| crystal | symmetry | system | functional | remark | result |
|---|---|---|---|---|---|
| CaAgSbTe3 | P21/m | Ag vacancy, in the growth that favours it most | r2SCAN+rVV10 with HSE06 band edges | - | E$_{form}$ at the VBM (q = 0) 0.78 eV; E$_{form}$ at the VBM (q = -1) 0.79 eV |
| gray As | - | neutral monovacancy, As-rich | r2SCAN+rVV10 | - | unrelaxed formation energy E$_{f}$ 1.58 eV |
| tetragonal RhSn$_{2}$ | No. 140 | (110) face, top layer 2 Sn, then Sn | r2SCAN meta-GGA | - | work function φ 4.49 eV |
| rhombohedral Sr$_{3}$InRhO$_{6}$ | No. 167 | fluorine dopant on an oxygen site | r2SCAN with HSE06 band edges | further charges may be stable | number of singly occupied orbitals in the +1 charge state 0.00; number of singly occupied orbitals in the 0 charge state 1; number of singly occupied orbitals in the -1 charge state 0.00 |
| cubic Na$_{3}$OCl | No. 221 | chlorine vacancy, at the chemical potential limit most favorable to the defect | r2SCAN with HSE06 band edges | - | E$_{form}$ at the VBM (q = +1) -2.31 eV; E$_{form}$ at the VBM (q = 0) 0.52 eV; E$_{form}$ at the VBM (q = -1) 3.98 eV |
| InN | - | oxygen dopant on a nitrogen site | r2SCAN with HSE06 band edges | further charges may be stable; Its formation energy is below zero at every Fermi level, so either the crystal takes up this defect in bulk, or a competing phase that would limit it isn't listed | (0/+) defect level above the top of the valence band 0.67 eV; (0/+) defect level below the bottom of the conduction band 0.00 eV |
| monoclinic Bi$_{6}$HfO$_{8}$(PO$_{4}$)$_{2}$ | No. 5 | - | r2SCAN with HSE06 band edges | - | p-type pinning energy E$_{pin}$(p) − E$_{VBM}$ 1.31 eV; n-type Fermi-level limit below the conduction band edge 0.90 eV |
| Ba2TiS4 | P21/m | P on S's site, site 2e at 0.63 0.25 0.95, in the growth that favours it most | r2SCAN+rVV10 with HSE06 band edges | - | E$_{form}$ at the VBM (q = +3) -0.86 eV; E$_{form}$ at the VBM (q = +2) 0.00 eV; E$_{form}$ at the VBM (q = +1) 0.43 eV; E$_{form}$ at the VBM (q = 0) 2.05 eV; E$_{form}$ at the VBM (q = -1) 3.47 eV |
| monoclinic Bi$_{2}$IrSe$_{4}$Cl | No. 12 | - | r2SCAN+rVV10 | - | E$_{exf}$ 38.4 meV Å⁻²; exfoliation energy 221 meV per atom; monolayer ionization potential 5.10 eV; electron affinity of the monolayer 4.05 eV |
| alpha-Al$_{2}$O$_{3}$ | - | arsenic dopant on an oxygen site | r2SCAN with HSE06 band edges | further charges may be stable | zero-phonon line for hole capture in charge state -1 4.84 eV; relaxation energy for hole capture in charge state -1 1.17 eV; average phonon energy for hole capture in charge state -1 85 meV; lower bound on the Huang–Rhys factor S for hole capture in charge state -1 13.8; classical hole capture barrier (q = -1) 2.88 eV; emission peak energy for radiative hole capture in charge state -1 3.67 eV |
| cubic Y$_{12}$Ni$_{6}$Pb | No. 204 | (100) face, top layer 4 Y, then Ni | r2SCAN meta-GGA | - | mean in-plane tensile surface stress 0.4 N/m |
| GaAlO$_{3}$ | No. 167 | disordered solid solution | r2SCAN meta-GGA | - | V/N 9.1 Å3/atom |
| tetragonal MgAs$_{2}$ | No. 98 | oxygen dopant on an arsenic site, at the chemical potential limit most favorable to the defect | r2SCAN with HSE06 band edges | - | ΔH$_{f}$ (E$_{F}$ = E$_{VBM}$ + E$_{g}$/2) 3.68 eV |
| paramontroseite VO$_{2}$ | - | oxygen vacancy ($\mathrm{Vac_{O}}$) diffusion, ion charge: -2, path: the easiest that leads in all three directions | r2SCAN+U on a learned potential's paths | - | migration barrier E$_{m}$ for 3D percolation 1.81 eV |
| Cu2CdSiSe3.583S0.417 | Pmn21 | random alloy | HSE06 hybrid DFT | - | computed E$_{g}$^SOC 1.63 eV; computed bowing constant of the band gap 0.07 eV |
| cubic Ba$_{2}$YTaO$_{6}$ | - | (111) face, top layer half a plane of Y, then BaO$_{3}$, from the bulk band edges | HSE06 hybrid DFT | - | CBM depth below vacuum -1.25 eV |
| tetragonal NbSiP | No. 129 | (001) face, top layer P, then Nb | r2SCAN meta-GGA | - | mean in-plane tensile surface stress 1.1 N/m |
| LaSiBO5 | P31 | F on O's site, site 3a at 0.55 0.4 0.67, in the growth that favours it most | r2SCAN with HSE06 band edges | further charges may be stable | ΔH$_{f}$ (E$_{F}$ = E$_{VBM}$ + E$_{g}$/2) 0.67 eV |
| Cu3Si | I4/mmm | (001) surface, ending in 2 Cu over CuSi | r2SCAN meta-GGA | - | work function φ 4.62 eV |
| tetragonal Hg$_{2}$CdZnS$_{4}$ | No. 121 | nitrogen dopant on a sulfur site | DD-RSH-CAM | further charges may be stable | (2+/3+) defect level above the top of the valence band 0.58 eV; (2+/3+) defect level below the bottom of the conduction band 1.15 eV; (-/2+) defect level above the top of the valence band 0.85 eV; (-/2+) defect level below the bottom of the conduction band 0.88 eV |
| Zn4SeS3 | R3m | Se on Zn's site, site 3a at 0 0 0.5, in the growth that favours it most | r2SCAN with HSE06 band edges | further charges may be stable | E$_{form}$ at the VBM (q = +2) 2.04 eV; E$_{form}$ at the VBM (q = +1) 1.91 eV; E$_{form}$ at the VBM (q = 0) 2.28 eV; E$_{form}$ at the VBM (q = -1) 3.96 eV; E$_{form}$ at the VBM (q = -2) 5.89 eV |
| monoclinic Pb(BF$_{4}$)Br | No. 12 | - | r2SCAN+rVV10 | - | E$_{f}$ -2.55 eV atom⁻¹ |
| cubic LiCa$_{4}$B$_{3}$N$_{6}$ | No. 229 | (100) face, top layer half a plane of Ca, then N | r2SCAN meta-GGA | - | empty surface state depth below E$_{C}$ 1.23 eV; mean in-plane tensile surface stress -0.2 N/m |
| rhombohedral SrMnF$_{6}$ | No. 166 | (01$\bar{1}$2) face, top layer F, then 2 F, from the bulk band edges | r2SCAN+U | - | CBM depth below vacuum 5.75 eV |
| SrLaGa4 | P6/mmm | (10-12) surface, ending in Ga over Ga and SrLa | r2SCAN meta-GGA | - | mean in-plane tensile surface stress 0.6 N/m |
| MgO | - | vacancy–scandium complex ($\mathrm{V_{Mg}}$–$\mathrm{Sc_{Mg}}$) | r2SCAN meta-GGA | - | minimum computed energy of the pair at 4.21 Å relative to the pair at its shortest separation (total charge -1) 0.25 eV |
| monoclinic HfSe$_{2}$S | No. 11 | (001) face, top layer 2 Se, then Hf | r2SCAN+rVV10 | - | cleavage energy 22.6 meV Å⁻²; mean in-plane tensile surface stress 0.1 N/m |
| Cu2HgSnSe3S | Cm | F on S's site, in the growth that favours it most | r2SCAN with HSE06 band edges | further charges may be stable | ΔH$_{f}$ (E$_{F}$ = E$_{VBM}$ + E$_{g}$/2) 0.87 eV |
| hexagonal TiCr$_{2}$AlC$_{2}$ | No. 194 | pair of Cr_Ti and Ti_Cr antisite defects, charge: 0 | r2SCAN meta-GGA | - | ΔE for site exchange of a nearby atom pair 1.17 eV |
| monoclinic La$_{2}$AgP$_{2}$O | No. 12 | (20$\bar{1}$) face, top layer La, then P | r2SCAN meta-GGA | - | work function φ 4.21 eV |
| tetragonal Nb$_{5}$Ni$_{4}$P$_{4}$ | No. 87 | - | r2SCAN meta-GGA | - | shortest Ni–P distance 2.20 Å; shortest Nb–P distance 2.58 Å |
| ZrS$_{2.667}$Se$_{0.333}$ | No. 11 | disordered solid solution | r2SCAN+rVV10 | - | E$_{f}$ -1.41 eV atom⁻¹ |